## SrEu3Mg4Bi8 [Amm2]
HSEsol results
largest spin moment on one atom: 6.995 μB